First-principles data

Formula & Space group & Theory & Result \\
\hline
CuAgHgSnS$_{2}$Se$_{2}$ & P1, No. 1 & r2SCAN & mean distance from Ag to its 4 nearest neighbours 2.595 Å \\
CuAgBiF$_{8}$ & Cm, No. 8 & rev-vdW-DF2 & mean distance from Ag to its 4 nearest neighbours 2.010 Å; mean distance from Cu to its 4 nearest neighbours 1.893 Å \\
Cu5AgZnO8 & Immm & r2SCAN & mean distance from Ag to its 4 nearest neighbours 2.076 Å \\
Cu$_{3}$AgCd$_{2}$Ge$_{2}$S$_{2}$Te$_{6}$ & P1, No. 1 & HSE06 & mean distance from Ag to its 4 nearest neighbours 2.698 Å \\
AgAu$_{3}$Sn$_{2}$Ti$_{2}$Te$_{8}$ & C2, No. 5 & r2SCAN & mean distance from Ag to its 4 nearest neighbours 2.811 Å; mean distance from Au to its 4 nearest neighbours 2.767 Å \\
CuAg$_{5}$ZnO$_{8}$ & Immm, No. 71 & r2SCAN & mean distance from Ag to its 4 nearest neighbours 2.067 Å \\
Cs$_{2}$LiAgTiTe$_{4}$ & P2, No. 3 & PBEsol & mean distance from Ag to its 4 nearest neighbours 2.773 Å \\
Ag$_{2}$Al$_{2}$STe$_{3}$ & C2, No. 5 & r2SCAN & mean distance from Ag to its 4 nearest neighbours 2.748 Å \\